DFT results

* gaseous W(CO)4(NH3)⁻, doublet, anion of: amminetetracarbonyltungsten: ωB97X-D3(BJ) highest Hirshfeld spin population among the CO ligands 0.28, Hirshfeld spin population on the NH3 ligand 0.04
* gaseous Mo(CO)3(PF3)⁺, doublet, cation of: tricarbonyl(trifluorophosphine)molybdenum: ωB97X-D3(BJ) highest Hirshfeld spin population among the CO ligands 0.10, Hirshfeld spin population on the trifluorophosphine ligand 0.07
* gaseous Fe(CO)3(OH2), name: aquatricarbonyliron: ωB97X-D3(BJ) highest Hirshfeld spin population among the CO ligands 0.00, Hirshfeld spin population on the aqua ligand 0.05
* gaseous Fe(CO)4(NCMe)⁺, doublet, cation of: (acetonitrile)tetracarbonyliron: ωB97X-D3(BJ) highest Hirshfeld spin population among the CO ligands 0.02, Hirshfeld spin population on the acetonitrile ligand 0.02
* gaseous W(CO)3(NH3)⁺, doublet, cation of: amminetricarbonyltungsten: ωB97X-D3(BJ) highest Hirshfeld spin population among the CO ligands 0.14, Hirshfeld spin population on the NH3 ligand 0.03
* gaseous CoEt(CO)3⁺, doublet, cation of: tricarbonyl(ethyl)cobalt: ωB97X-D3(BJ) highest Hirshfeld spin population among the CO ligands 0.03
* gaseous Ru(CO)3(tBu-dad)⁻, doublet, anion of: tricarbonyl(1,4-di-tert-butyl-1,4-diazabutadiene)ruthenium: ωB97X-D3(BJ) highest Hirshfeld spin population among the CO ligands 0.04, Hirshfeld spin population on the 1,4-di-tert-butyl-1,4-diazabutadiene ligand 0.89
* gaseous Ni(CO)3(NH3)⁺, doublet, cation of: amminetricarbonylnickel: ωB97X-D3(BJ) highest Hirshfeld spin population among the CO ligands 0.03, Hirshfeld spin population on the NH3 ligand 0.03
* gaseous W(CO)3(N2)⁺, doublet, cation of: tricarbonyl(dinitrogen)tungsten: ωB97X-D3(BJ) highest Hirshfeld spin population among the CO ligands 0.10, Hirshfeld spin population on the dinitrogen ligand 0.04
* gaseous Ru(dmbd)(CO)3⁺, doublet, cation of: tricarbonyl(2,3-dimethylbutadiene)ruthenium: ωB97X-D3(BJ) highest Hirshfeld spin population among the CO ligands 0.07
* gaseous Mo(CO)3(NH3)⁺, doublet, cation of: amminetricarbonylmolybdenum: ωB97X-D3(BJ) highest Hirshfeld spin population among the CO ligands 0.11, Hirshfeld spin population on the NH3 ligand 0.03
* gaseous Mo(CO)3(PF3)⁻, doublet, anion of: tricarbonyl(trifluorophosphine)molybdenum: ωB97X-D3(BJ) highest Hirshfeld spin population among the CO ligands 0.24, Hirshfeld spin population on the trifluorophosphine ligand -0.01
* gaseous Mo(CO)2(NO), name: dicarbonyl(nitrosyl)molybdenum: ωB97X-D3(BJ) highest Hirshfeld spin population among the CO ligands 0.17, Hirshfeld spin population on the nitrosyl ligand 0.47
* gaseous Fe(CO)3(N2), name: tricarbonyl(dinitrogen)iron: ωB97X-D3(BJ) highest Hirshfeld spin population among the CO ligands 0.06, Hirshfeld spin population on the dinitrogen ligand 0.12
* gaseous W(CO)2(NH3), name: amminedicarbonyltungsten: ωB97X-D3(BJ) highest Hirshfeld spin population among the CO ligands 0.15, Hirshfeld spin population on the NH3 ligand 0.04